Computed values

Calculations on Ge on Zn's site in zinc-blende ZnS (F-43m) (net spin 0 μB at charge +2 and 1 μB at charge +1) with HSE06 (remark: such energies were too low in their lab check) yield an Eem^vert (e⁻ capture, initial q = +2) of 0.89 eV, a vertical photoionization energy for electron emission from charge state +1 of 2.52 eV, a vertical emission energy for radiative capture of a hole by the defect in charge state +1 of 0.86 eV and a Franck-Condon photoionization energy for hole release from charge +2 of 2.49 eV.
Calculations on gaseous (SiCl3)2O (name: hexachlorodisiloxane) with G0W0@ωB97X-D3(BJ)//ωB97X-D3(BJ) yield a binding energy of occupied level 1, counted from the highest, with levels of like energy grouped of 12.2 eV, a binding energy of occupied level 2, counted from the highest, with levels of like energy grouped of 12.3 eV, a binding energy of occupied level 3, counted from the highest, with levels of like energy grouped of 12.4 eV, a binding energy of occupied level 4, counted from the highest, with levels of like energy grouped of 13.1 eV, a binding energy of occupied level 5, counted from the highest, with levels of like energy grouped of 13.3 eV and a binding energy of occupied level 6, counted from the highest, with levels of like energy grouped of 13.6 eV.
With PBE0-D3(BJ) on r2SCAN+rVV10 geometries, we obtain for the reaction Si-Si + HCl → Si-Cl + H-Si of one molecule with one Si-Si bond in a-Si:H with 10 at.% H (H12Si108 model) (at a representative 2.29 Å bond whose attacked Si binds 1 H and 3 Si and whose leaving Si binds 4 Si at 103°, 113° and 123° to the bond) (remark: the same calculation in r2SCAN+rVV10 missed its lab check on reaction energies; a learned potential made the glass; other bonds change too; some cells of the glass have a lower form; the attacked bond doesn't fully break) a ΔrE relative to the infinitely separated molecule and glass, negative if exoergic of 0.57 eV.
With r2SCAN+rVV10, we obtain for the etch step (*O)SiF3 + HF(g) + NH3(g) → *OH + NH3(g) + SiF4(g) (HF breaking the last Si-O back bond, with NH3 as the proton's relay) on OH-terminated SiO2(101) (α-cristobalite, single silanols, 4.9 OH nm⁻²) (1.63 nm² surface cell) (remark: this method missed its lab check on barriers; a barrierless path may exist; a higher saddle may lie on the way; a lower path may exist; the saddle covers only a later part of the step; the saddle covers only part of the step) an energy barrier for the reverse reaction, starting from an intermediate of 0.42 eV.
Calculations on an interstitial Ge atom in a-SiC:H with 42% H (most stable site in each amorphous cell, cell-averaged) with r²SCAN (remark: not checked against measurements; the glass is a bond-switching model; charge or spin leaves the guest in some cells; a charge between them is left out, as it didn't stay on the guest; inside a band) yield a (2+/0) defect level above the top of the valence band of -0.04 eV.
With BEEF-vdW on rescaled rev-vdW-DF2 geometries, we obtain for W(110) with subsurface interstitial H (hydrogen overlayer of 10.5 atoms/nm² (6 per cell), most loosely bound atom at its most stable interstitial site within a depth of 2.15 Å, others left adsorbed) (remark: the same calculation in rev-vdW-DF2 missed its lab check on pure metals) an E − E(H on surface) of 1.36 eV.
With r2SCAN ΔSCF, we obtain for a defect pair of a substitutional F impurity at the O site and an O vacancy in α-beryllia (charge -1, atom: F with 3 Be at 1.62 to 1.75 Å, part of the defect) (remark: such values missed their lab check, which had only other elements) a F 1s BE shift referenced to the fluorine-on-oxygen defect with charge +1 of -2.08 eV, an initial-state component of the F 1s XPS chemical shift, referenced to fluorine substituting for oxygen in the +1 charge state of -2.00 eV and a final-state contribution to the F 1s core-level shift relative to F on the O site in charge state +1 of -0.08 eV.
Calculations on the Al self-interstitial in wurtzite aluminium nitride (total magnetization (μB): 1 for q = 0, 0 for q = -1, metastable minimum for q = 0) with HSE06 yield a generalized coordinate change ΔQ, charge states 0/-1 of 4.10 amu^½ Å and a maximum displacement of any atom between the q = 0 and q = -1 geometries of 0.43 Å.
With LAK on r2SCAN geometries, we obtain for a Ga atom (bonded to 4 O at 1.79 to 1.87 Å) in amorphous ternary oxide containing indium and gallium in a mole ratio of 1 to 5 (quenched, defect-free, sample ID 8) (remark: such values missed their lab check; a learned potential made the glass) a ⁷¹Ga NMR quadrupolar coupling parameter C_Q of -26.8 MHz.
Calculations on the etch step (*Ge)SiHCl2 → *GeH + SiCl2(g) (SiCl2 leaving) on H-covered Ge(111) with one adatom bound to each topmost Ge (1.25 nm² surface cell) with HSE06-D3(BJ)//r2SCAN+rVV10 (remark: its k-points omit Γ, so the gap may be too wide) yield a calculated energy gap Eg of the thin slab with its surface states prior to the reaction of 1.82 eV, a highest occupied level of the slab relative to the vacuum level before reaction of -5.11 eV, a position of the slab's lowest empty level prior to reaction, with the vacuum level set to zero of -3.29 eV, a calculated electronic band gap of the thin slab in the transition structure, with surface states included of 1.69 eV, a calculated electronic gap of the thin product slab (surface states included, no gas-phase products present) of 1.82 eV and a vacuum-aligned highest occupied level of the product slab, free of gaseous products of -4.87 eV.
With r2SCAN+rVV10, we obtain for a metal-ferroelectric-metal stack of (001)-oriented P4mm KNbO3 and Pt(001) electrodes at zero bias (N = 16 cation planes, terminations NbO2 (bottom) and KO (top), Pt electrodes, fcc, in-plane lattice set by the film, sharp interfaces, single domain, P toward the top interface, planes indexed from the interface that P points away from) (remark: not checked against measurements) an out-of-plane polar cation–anion displacement δz in cation plane 13 of 0.16 Å, an out-of-plane polar cation–anion displacement δz in cation plane 14 of 0.09 Å, an out-of-plane polar cation–anion displacement δz in cation plane 15 of 0.18 Å and an out-of-plane polar cation–anion displacement δz in cation plane 16 of -0.15 Å.
With transition-state theory on RPBE//r2SCAN+rVV10, we obtain for the reaction AsH3(g) → AsH2* + H* (dissociative adsorption; AsH2 goes to the Al atom and H to the Sb atom) at two bonded surface atoms (bare Al and bare Sb) on clean (110) surface of AlSb (1.61 nm² surface cell) (remark: r2SCAN+rVV10 missed its lab check on barriers; a higher saddle may lie on the way) a log10 of the reaction rate per free site in s⁻¹ from the gas at 1 Torr and 400 °C of -2.3, a log10 of the reaction rate per free site in s⁻¹ from the gas at 1 Torr and 550 °C of -1.4 and a log10 of the reaction rate per free site in s⁻¹ from the gas at 1 Torr and 700 °C of -0.6.